Simulation summary

HISS + transition-state theory with r2SCAN prefactors predicts that an O vacancy holding two H in amorphous In-Ga-Zn oxide (In:Ga:Zn = 1:1:4) (mean over sites) (remark: a learned potential made the glass; not checked against measurements) has a log10 rate constant (s⁻¹) for the lowest-barrier conversion of two metal-bound H into one metal-bound H and a hydroxyl, q = 0, T = 100 °C of -9.9, a log10 rate constant (s⁻¹) for the lowest-barrier conversion of two metal-bound H into one metal-bound H and a hydroxyl, q = 0, T = 250 °C of -3.5 and a log10 rate constant (s⁻¹) for the lowest-barrier conversion of two metal-bound H into one metal-bound H and a hydroxyl, q = 0, T = 400 °C of 0.2.

PBEsol ΔSCF on r2SCAN geometries gives a defect pair of H at an interstitial site and a Ca vacancy defect in calcium difluoride in Fm-3m (charge -1, atom: F with 3 Ca at 2.25 Å, 2.6 Å from the defect) (remark: such values missed their lab check, which had only other elements) a binding-energy shift of the F 1s photoemission peak from its position in the defect-free material of -1.20 eV.

HSE06 predicts that the Σ3 [1-10] (33-1)/(1 1 13) asymmetrical tilt grain boundary in diamond-structure silicon (remark: from thin grains and few k-points, so it can be tenths of an eV off) has a calculated E<sub>gap</sub> of 0.00 eV.

As measured, Ta2H (C222) has a = 3.359, c = 3.398 Å (β, pseudo-cubic cell, gamma 90.5 deg, on the paper's own axes). RPBE predicts that β-tantalum hemihydride (a is the shortest and c the longest lattice vector) has an a-axis length of 3.453 Å, a unit-cell edge length b of 4.793 Å and a unit cell dimension c of 4.816 Å.

harmonic transition-state theory on RPBE//rev-vdW-DF2 predicts that CH<sub>3</sub>C(CH)N(ads) → CH<sub>2</sub>C(CH)N(ads) + H(ads) on Si-terminated CoSi<sub>2</sub>(111) has a base-10 logarithm of the forward reaction rate constant in s⁻¹ at 200 °C of 0.1, a base-10 logarithm of the forward reaction rate constant in s⁻¹ at 300 °C of 2.2, a base-10 logarithm of the forward reaction rate constant in s⁻¹ at 400 °C of 3.7 and a log10 of the backward rate constant in site⁻¹ s⁻¹ at 300 °C and unit coverages of 7.0.

r²SCAN predicts that an O atom (bonded to 1 In, 1 Ga and 2 Zn; 2.98 Å from the defect) at an O vacancy holding one H (charge -1; as H on metal; the missing O was bonded to 2 In and 1 Zn; nearest metals In at 1.4 Å, In at 2.4 Å, Zn at 2.6 Å, Ga at 3.1 Å and In at 3.7 Å) in low-density amorphous structure of InGaZnO<sub>4</sub> at 4.75 grams per cubic centimetre (remark: such values missed their lab check; a learned potential made the glass; metals trap two of the electrons, and in HSE06 such forms are almost never as stable as charge +1) has a ¹⁷O quadrupolar coupling constant C_Q of 2.26 MHz and an electric-field-gradient (EFG) asymmetry η of 0.72.

HSE06 on r2SCAN geometries predicts that an O atom (neighbours Ga at 1.85 Å (which has 4 O), Ga at 1.93 Å (5 O), Ga at 1.99 Å (5 O); 1.76 Å from the defect) at an O vacancy (charge +1; the missing O was bonded to 3 Ga; nearest metals Ga at 1.5 Å, Ga at 2.4 Å, Ga at 2.7 Å, Ga at 2.8 Å and Ga at 3.1 Å) in a-InGaO (In:Ga = 1:5) (remark: not checked against measurements; a learned potential made the glass; it may ionize in a larger cell; this form is never the stable one in HSE06) has an A<sub>iso</sub>(¹⁷O) of -62.5 MHz, a ¹⁷O hyperfine principal value (smallest in magnitude) of -56.5 MHz, a ¹⁷O hyperfine coupling A<sub>yy</sub> (intermediate-magnitude principal value) of -56.6 MHz and a largest-magnitude ¹⁷O A-tensor principal component of -74.4 MHz.

rev-vdW-DF2//r2SCAN+rVV10 gives a full inhibitor layer of pivalic acid (bound by tBuCOOH → C5H9O2* + ½ H2) on bare Ru(0001) (1.57 nm² cell, 3.8 molecules per nm²) (remark: r2SCAN+rVV10 missed its lab check on layers' densities and losses) a reaction energy per molecule, averaged over the layer of -1.29 eV and a reaction energy of putting back the most weakly held molecule of -0.86 eV.

HSE06-D3//r2SCAN+rVV10 predicts that AlMe3 adsorbed on fluorinated α-Al2O3(0001), with 5.1 terminal F and 5.1 bridging F per nm² (undissociated, 0.73 molecules/nm²) (remark: not checked against measurements; partly dissociated, with a bond stretched by over 18%; counts from the monomer, though the vapour can be largely dimers; at best metastable, as a reacted form is lower in r2SCAN+rVV10) has a ΔE<sub>ads</sub> (negative means binding) of -1.70 eV.

ωB97M-V//ωB97X-D3(BJ) predicts that the gas-phase ion-pair formation e⁻ + TaCl3(OMe) → TaCl3⁻ + OCH3⁺ (rearranged) + e⁻ (remark: not checked against measurements; a ground state's spin is unsure) has a thermodynamic threshold energy at 0 K of 10.30 eV.

harmonic transition-state theory on r2SCAN+rVV10//rev-vdW-DF2 gives SiIOCH(CH<sub>2</sub>N(CH<sub>3</sub>)<sub>2</sub>)(CH<sub>3</sub>)* → dmap* + SiI* on Ni-terminated δ-Ni<sub>2</sub>Si(100) (b < a < c) (dmap: 1-dimethylamino-2-propoxide) (remark: the same calculation in rev-vdW-DF2 missed its lab check on barriers; a bond is so stretched that an adsorbate may be little more than its pieces; further bonds break past the saddle) a log10 of the backward rate constant in site⁻¹ s⁻¹ at 300 °C and unit coverages of 5.5.

HISS gives S on O's site in α-quartz SiO2 in P3221 (net spin 0 μB at charge +2 and 1 μB at charge +1) (remark: it has rearranged away from the named sites; the same atoms are lower as another defect; a lower electronic state was found; one vibration describes it poorly; such values missed their lab check) a Huang–Rhys factor in charge state +2, starting from the geometry of charge state +1 of 55, a ħω_eff, charge state q = +2, along the +2/+1 configuration coordinate of 41 meV, a Huang–Rhys factor in charge state +1, starting from the geometry of charge state +2 of 210, a ħω_eff, charge state q = +1, along the +2/+1 configuration coordinate of 17 meV and a PL FWHM (0 K, electron capture, initial charge +2) of 0.79 eV.